Calculated properties

Formula	Symmetry	Theory	Result
Li2Na2O4Pb	C2/m	r2SCAN meta-GGA	electrons per atom (filled shells, Pb 6s) 1.0; band centre from the valence band top (filled shells, Pb 6s) -6.38 eV; electrons per atom (filled shells, Pb 6p) 1.0; band centre from the valence band top (filled shells, Pb 6p) -2.78 eV; electrons per atom (filled shells, O 2p) 5.2; band centre from the valence band top (filled shells, O 2p) -1.20 eV
Mg6Pd	Cmcm	r2SCAN meta-GGA	electrons per atom (filled shells, Pd 4d) 9.7; band centre from the Fermi level (filled shells, Pd 4d) -3.33 eV
CoPaON	P4/mmm	r2SCAN meta-GGA	electrons per atom (filled shells, Co 3d) 7.7; band centre from the Fermi level (filled shells, Co 3d) -2.89 eV; electrons per atom (filled shells, Pa 6d) 2.1; band centre from the Fermi level (filled shells, Pa 6d) -5.08 eV; electrons per atom (filled shells, Pa 5f) 1.6; band centre from the Fermi level (filled shells, Pa 5f) -3.19 eV
Fe4Pd15Ag	P4/mmm	r2SCAN meta-GGA	electrons per atom (filled shells, Fe 3d) 6.3; band centre from the Fermi level (filled shells, Fe 3d) -4.07 eV; electrons per atom (filled shells, Pd 4d) 9.3; band centre from the Fermi level (filled shells, Pd 4d) -2.84 eV; electrons per atom (filled shells, Ag 4d) 9.8; band centre from the Fermi level (filled shells, Ag 4d) -4.36 eV
MnPd3Sn	C2/c	r2SCAN meta-GGA	electrons per atom (filled shells, Mn 3d) 5.4; band centre from the Fermi level (filled shells, Mn 3d) -3.37 eV; electrons per atom (filled shells, Pd 4d) 9.4; band centre from the Fermi level (filled shells, Pd 4d) -3.13 eV; electrons per atom (filled shells, Sn 5s) 1.4; band centre from the Fermi level (filled shells, Sn 5s) -8.34 eV
AlNi2Si3	C2221	r2SCAN meta-GGA	electrons per atom (filled shells, Ni 3d) 8.9; band centre from the Fermi level (filled shells, Ni 3d) -3.28 eV; electrons per atom (filled shells, Al 3p) 2.2; band centre from the Fermi level (filled shells, Al 3p) -5.16 eV; electrons per atom (filled shells, Si 3p) 2.8; band centre from the Fermi level (filled shells, Si 3p) -4.69 eV
BGaO4Sr	Pbam	r2SCAN meta-GGA	electrons per atom (filled shells, Ga 4s) 0.5; band centre from the valence band top (filled shells, Ga 4s) -5.53 eV; electrons per atom (filled shells, Ga 4p) 0.8; band centre from the valence band top (filled shells, Ga 4p) -3.30 eV; electrons per atom (filled shells, B 2p) 1.0; band centre from the valence band top (filled shells, B 2p) -3.69 eV
TaOI2Br	C2/m	r²SCAN+rVV10	electrons per atom (filled shells, Ta 5d) 2.8; band centre from the valence band top (filled shells, Ta 5d) -3.79 eV; electrons per atom (filled shells, O 2p) 4.8; band centre from the valence band top (filled shells, O 2p) -4.26 eV; electrons per atom (filled shells, I 5p) 5.1; band centre from the valence band top (filled shells, I 5p) -2.06 eV
ZnMoO4·H2O	C2/c	r2SCAN meta-GGA	electrons per atom (filled shells, H 1s) 0.3; band centre from the valence band top (filled shells, H 1s) -7.18 eV
ordered Sr0.5Ca0.5Ir2	F-43m	r2SCAN meta-GGA	electrons per atom (filled shells, Ir 5d) 8.1; band centre from the Fermi level (filled shells, Ir 5d) -2.57 eV
Br6SeSn4	Cm	r²SCAN+rVV10	electrons per atom (filled shells, Sn 5s) 1.9; band centre from the valence band top (filled shells, Sn 5s) -5.21 eV; electrons per atom (filled shells, Sn 5p) 1.5; electrons per atom (filled shells, Se 4p) 4.6; band centre from the valence band top (filled shells, Se 4p) -1.65 eV; electrons per atom (filled shells, Br 4p) 5.3
C7H13IO5	C2	r²SCAN+rVV10	electrons per atom (filled shells, C 2p) 2.7; band centre from the valence band top (filled shells, C 2p) -5.16 eV; electrons per atom (filled shells, H 1s) 0.6; band centre from the valence band top (filled shells, H 1s) -5.74 eV; electrons per atom (filled shells, O 2p) 4.7; band centre from the valence band top (filled shells, O 2p) -3.95 eV
CuInMgRh	Pmmm	r2SCAN meta-GGA	electrons per atom (filled shells, Rh 4d) 8.7; band centre from the Fermi level (filled shells, Rh 4d) -2.33 eV; electrons per atom (filled shells, Cu 3d) 9.8; band centre from the Fermi level (filled shells, Cu 3d) -3.32 eV; electrons per atom (filled shells, In 5s) 1.2; band centre from the Fermi level (filled shells, In 5s) -6.70 eV
Br8PaRb2Tl	P2/m	r²SCAN+rVV10	electrons per atom (filled shells, Rb 4p) 6.0; band centre from the valence band top (filled shells, Rb 4p) -10.23 eV; electrons per atom (filled shells, Tl 6s) 2.0; band centre from the valence band top (filled shells, Tl 6s) -3.82 eV; electrons per atom (filled shells, Tl 6p) 0.7; electrons per atom (filled shells, Pa 6d) 2.6
Cu4MgSb2	P42/mnm	r2SCAN meta-GGA	electrons per atom (filled shells, Cu 3d) 9.8; band centre from the Fermi level (filled shells, Cu 3d) -3.50 eV; electrons per atom (filled shells, Sb 5s) 1.7; band centre from the Fermi level (filled shells, Sb 5s) -10.14 eV; electrons per atom (filled shells, Sb 5p) 4.3; band centre from the Fermi level (filled shells, Sb 5p) -3.76 eV
Gd3IO8	Cmcm	r2SCAN meta-GGA	electrons per atom (filled shells, O 2p) 4.9; band centre from the valence band top (filled shells, O 2p) -2.14 eV
Mn2Pt9Zr	P4/mmm	r2SCAN meta-GGA	electrons per atom (filled shells, Zr 4d) 2.9; band centre from the Fermi level (filled shells, Zr 4d) -3.77 eV; electrons per atom (filled shells, Mn 3d) 5.5; band centre from the Fermi level (filled shells, Mn 3d) -2.89 eV; electrons per atom (filled shells, Pt 5d) 9.0; band centre from the Fermi level (filled shells, Pt 5d) -3.49 eV
BeCl5Tl3	I4/mcm	r²SCAN+rVV10	electrons per atom (filled shells, Tl 6s) 1.9; band centre from the valence band top (filled shells, Tl 6s) -2.99 eV; electrons per atom (filled shells, Tl 6p) 0.7; electrons per atom (filled shells, Cl 3p) 5.4; band centre from the valence band top (filled shells, Cl 3p) -2.08 eV
CaLa2Pd	Cmcm	r2SCAN meta-GGA	electrons per atom (filled shells, La 5d) 2.4; band centre from the Fermi level (filled shells, La 5d) -1.22 eV; electrons per atom (filled shells, La 4f) 0.1; band centre from the Fermi level (filled shells, La 4f) -1.59 eV; electrons per atom (filled shells, Pd 4d) 9.3; band centre from the Fermi level (filled shells, Pd 4d) -3.36 eV
Co3Ga9Gd2	Cmcm	r2SCAN meta-GGA	electrons per atom (filled shells, Ga 4s) 1.0; band centre from the Fermi level (filled shells, Ga 4s) -6.58 eV; electrons per atom (filled shells, Ga 4p) 2.1; band centre from the Fermi level (filled shells, Ga 4p) -3.65 eV
AgF3Na	P21/c	r2SCAN meta-GGA	electrons per atom (filled shells, Ag 4d) 9.3; band centre from the valence band top (filled shells, Ag 4d) -2.64 eV; electrons per atom (filled shells, F 2p) 5.7; band centre from the valence band top (filled shells, F 2p) -3.25 eV
BF5Tl	P-1	r2SCAN meta-GGA	electrons per atom (filled shells, Tl 6s) 1.3; band centre from the valence band top (filled shells, Tl 6s) -2.11 eV; electrons per atom (filled shells, Tl 6p) 0.4; band centre from the valence band top (filled shells, Tl 6p) -3.87 eV; electrons per atom (filled shells, B 2p) 0.8; band centre from the valence band top (filled shells, B 2p) -5.65 eV
Cl2CoH2O2Yb	Pm	r²SCAN+U+rVV10	electrons per atom (filled shells, O 2p) 5.0; band centre from the Fermi level (filled shells, O 2p) -6.28 eV; electrons per atom (filled shells, H 1s) 0.3; band centre from the Fermi level (filled shells, H 1s) -8.87 eV; electrons per atom (filled shells, Cl 3p) 5.5; band centre from the Fermi level (filled shells, Cl 3p) -5.22 eV
Cl6K2S	Fm-3m	r²SCAN+rVV10	electrons per atom (filled shells, K 3p) 6.0; band centre from the valence band top (filled shells, K 3p) -11.90 eV; electrons per atom (filled shells, S 3p) 3.2; electrons per atom (filled shells, Cl 3p) 5.4; band centre from the valence band top (filled shells, Cl 3p) -1.84 eV
CNiSc	P42/mmc	r2SCAN meta-GGA	electrons per atom (filled shells, Sc 3d) 1.8; band centre from the Fermi level (filled shells, Sc 3d) -2.72 eV; electrons per atom (filled shells, Ni 3d) 8.6; band centre from the Fermi level (filled shells, Ni 3d) -2.49 eV; electrons per atom (filled shells, C 2p) 3.6; band centre from the Fermi level (filled shells, C 2p) -3.75 eV
C20H22F4O6S2	C2	r²SCAN+rVV10	electrons per atom (filled shells, S 3p) 1.5; band centre from the valence band top (filled shells, S 3p) -6.69 eV; electrons per atom (filled shells, F 2p) 5.3; band centre from the valence band top (filled shells, F 2p) -4.12 eV
CuNi5Te8	F-43m	r2SCAN meta-GGA	electrons per atom (filled shells, Cu 3d) 9.7; band centre from the Fermi level (filled shells, Cu 3d) -3.26 eV; electrons per atom (filled shells, Ni 3d) 8.8; band centre from the Fermi level (filled shells, Ni 3d) -2.40 eV; electrons per atom (filled shells, Te 5s) 1.9; band centre from the Fermi level (filled shells, Te 5s) -11.97 eV
CaIn	Cmmm	r2SCAN meta-GGA	electrons per atom (filled shells, In 5s) 1.5; band centre from the Fermi level (filled shells, In 5s) -5.31 eV; electrons per atom (filled shells, In 5p) 2.8; band centre from the Fermi level (filled shells, In 5p) -1.66 eV
YMnCrO6	P-31c	r²SCAN+U	electrons per atom (filled shells, O 2p) 4.8; band centre from the valence band top (filled shells, O 2p) -3.07 eV
GaAl2CrS6	C2/c	r2SCAN meta-GGA	electrons per atom (filled shells, S 3p) 4.7; band centre from the valence band top (filled shells, S 3p) -2.86 eV
CaMg4Si2	P42/mnm	r2SCAN meta-GGA	electrons per atom (filled shells, Si 3p) 4.4; band centre from the Fermi level (filled shells, Si 3p) -2.47 eV
BaO6TeU	P-31c	r2SCAN meta-GGA	electrons per atom (filled shells, Te 5s) 1.7; band centre from the valence band top (filled shells, Te 5s) -7.80 eV; electrons per atom (filled shells, Te 5p) 1.6; band centre from the valence band top (filled shells, Te 5p) -5.29 eV; electrons per atom (filled shells, O 2p) 4.8; band centre from the valence band top (filled shells, O 2p) -2.77 eV